Calculated properties

Q: What does r²SCAN molecular dynamics give for a recoiling Sb atom in gallium(III) antimonide (F-43m, No. 216) (bonded to 4 Ga, 144-atom cell at 0 K, kicked about 3° off [111], 68° from pointing at a bonded neighbour, on a line that passes 2.3 Å from the Ga atom 4.5 Å ahead, one trajectory after a recoil of 11.9 eV) (remark: may depend on what counts as a vacant site)?
A: The final number of gallium vacancies (V_Ga) is 0.00 and the final number of antimony vacancies (V_Sb) is 0.00.

Task: estimate the r²SCAN molecular dynamics result for a recoiling Ga atom in GaN (P63mc) (wurtzite structure, bonded to 4 N, 192-atom cell at 0 K, kicked about 3° off [000-1], 69° from pointing at a bonded neighbour, on a line that passes 0.2 Å from the N atom 3.2 Å ahead, one trajectory after a recoil of 51.4 eV) (remark: an atom ends near the limit at which its site counts as vacant).
Answer: final number of gallium vacancies (V_Ga) 0.00 and final number of nitrogen vacancies (V_N) 1